Computed values

CdAgY$_4$ [#123] | PBEsol | ab-plane ρ × λ 11.23 10⁻¹⁶ Ω m² | ρ × λ parallel to the c axis 53.85 10⁻¹⁶ Ω m² | Poisson's ratio (Hill) 0.321 | v$_L$ (polycrystal) 3.731 km s⁻¹ | transverse elastic wave velocity in the polycrystal 1.915 km s⁻¹ | θ$_D$ from elastic constants 213.8 K
ZnPtTi [#99] | PBEsol | ab-plane ρ × λ 8.329 10⁻¹⁶ Ω m² | ρ × λ parallel to the c axis 16.03 10⁻¹⁶ Ω m² | Poisson's ratio (Hill) 0.301 | v$_L$ (polycrystal) 4.768 km s⁻¹ | transverse elastic wave velocity in the polycrystal 2.543 km s⁻¹ | θ$_D$ from elastic constants 346.1 K
InZn$_2$LaMg [#119] | PBEsol | ab-plane ρ × λ 15.57 10⁻¹⁶ Ω m² | ρ × λ parallel to the c axis 14.10 10⁻¹⁶ Ω m² | Poisson's ratio (Hill) 0.249 | v$_L$ (polycrystal) 4.329 km s⁻¹ | transverse elastic wave velocity in the polycrystal 2.503 km s⁻¹ | θ$_D$ from elastic constants 296.0 K
ordered MgSi$_{0.5}$Sn$_{0.5}$ [#139] | r²SCAN | ab-plane ρ × λ 7.552 10⁻¹⁶ Ω m² | ρ × λ parallel to the c axis 11.44 10⁻¹⁶ Ω m²
AlZr$_2$Ti [#139] | r²SCAN | ab-plane ρ × λ 10.76 10⁻¹⁶ Ω m² | ρ × λ parallel to the c axis 24.63 10⁻¹⁶ Ω m²
CuPdBa$_2$ [#160] | r²SCAN | ab-plane ρ × λ 16.79 10⁻¹⁶ Ω m² | ρ × λ parallel to the c axis 22.30 10⁻¹⁶ Ω m²
bcc metallic lithium, +2.4% [001] uniaxial strain | PBEsol | ab-plane ρ × λ 9.390 10⁻¹⁶ Ω m² | ρ × λ parallel to the c axis 9.424 10⁻¹⁶ Ω m² | E$_{strain}$ -0.124 meV atom⁻¹ | uniaxial stress (tension positive) -0.025 GPa
InY$_2$C [#166] | PBEsol | ab-plane ρ × λ 17.53 10⁻¹⁶ Ω m² | ρ × λ parallel to the c axis 26.31 10⁻¹⁶ Ω m² | Poisson's ratio (Hill) 0.321 | v$_L$ (polycrystal) 4.380 km s⁻¹ | transverse elastic wave velocity in the polycrystal 2.249 km s⁻¹ | θ$_D$ from elastic constants 267.3 K
Ti4GaSi [I422] | PBEsol | ab-plane ρ × λ 15.73 10⁻¹⁶ Ω m² | ρ × λ parallel to the c axis 8.805 10⁻¹⁶ Ω m² | Poisson's ratio (Hill) 0.242 | v$_L$ (polycrystal) 6.965 km s⁻¹ | transverse elastic wave velocity in the polycrystal 4.064 km s⁻¹ | θ$_D$ from elastic constants 537.0 K
LaTiAs2 [R-3m] | r²SCAN | ab-plane ρ × λ 18.08 10⁻¹⁶ Ω m² | ρ × λ parallel to the c axis 14.76 10⁻¹⁶ Ω m²
SnNbTiHf [#99] | r²SCAN | ab-plane ρ × λ 14.03 10⁻¹⁶ Ω m² | ρ × λ parallel to the c axis 15.07 10⁻¹⁶ Ω m²
Hf$_2$S (dihafnium sulfide) [#164] | r²SCAN | ab-plane ρ × λ 31.64 10⁻¹⁶ Ω m² | ρ × λ parallel to the c axis 19.50 10⁻¹⁶ Ω m²
WMoRu2 [P4/mmm] | r²SCAN | ab-plane ρ × λ 4.115 10⁻¹⁶ Ω m² | ρ × λ parallel to the c axis 5.842 10⁻¹⁶ Ω m²
Ru$_2$LaSiAs [#107] | PBEsol | ab-plane ρ × λ 23.56 10⁻¹⁶ Ω m² | ρ × λ parallel to the c axis 9.289 10⁻¹⁶ Ω m² | Poisson's ratio (Hill) 0.248 | v$_L$ (polycrystal) 5.514 km s⁻¹ | transverse elastic wave velocity in the polycrystal 3.191 km s⁻¹ | θ$_D$ from elastic constants 404.7 K
MoAs (molybdenum monoarsenide) [#129], same cell size and shape as MoSi | r²SCAN | ab-plane ρ × λ 7.902 10⁻¹⁶ Ω m² | ρ × λ parallel to the c axis 12.43 10⁻¹⁶ Ω m²
TiRh2Al [P4/mmm] | r²SCAN | ab-plane ρ × λ 9.147 10⁻¹⁶ Ω m²
Co$_2$YBGe [#107] | PBEsol | ab-plane ρ × λ 18.21 10⁻¹⁶ Ω m² | ρ × λ parallel to the c axis 6.728 10⁻¹⁶ Ω m² | Poisson's ratio (Hill) 0.222 | v$_L$ (polycrystal) 6.126 km s⁻¹ | transverse elastic wave velocity in the polycrystal 3.662 km s⁻¹ | θ$_D$ from elastic constants 512.2 K
CuTaHf [#107] | PBEsol | ab-plane ρ × λ 7.356 10⁻¹⁶ Ω m² | ρ × λ parallel to the c axis 10.35 10⁻¹⁶ Ω m²
Ni2CuSn [I4/mmm] | PBEsol (remark: doubtful: two programs disagree under PBEsol) | ab-plane ρ × λ 8.575 10⁻¹⁶ Ω m²
CuPdTa [#187] | r²SCAN | ab-plane ρ × λ 9.175 10⁻¹⁶ Ω m² | ρ × λ parallel to the c axis 6.631 10⁻¹⁶ Ω m²
AlZnMg [#107] | r²SCAN | ab-plane ρ × λ 8.147 10⁻¹⁶ Ω m² | ρ × λ parallel to the c axis 8.555 10⁻¹⁶ Ω m²
CsN2 [I4/mmm] | PBEsol | ab-plane ρ × λ 24.54 10⁻¹⁶ Ω m² | ρ × λ parallel to the c axis 12.17 10⁻¹⁶ Ω m²
Au$_2$ScMg [#123] | r²SCAN | ab-plane ρ × λ 10.61 10⁻¹⁶ Ω m² | ρ × λ parallel to the c axis 8.033 10⁻¹⁶ Ω m² | energy difference ΔE with respect to the Fm$\bar{3}$m phase 30.58 meV atom⁻¹
Cu$_2$HfLa [#123] | r²SCAN | ab-plane ρ × λ 9.028 10⁻¹⁶ Ω m² | ρ × λ parallel to the c axis 13.31 10⁻¹⁶ Ω m²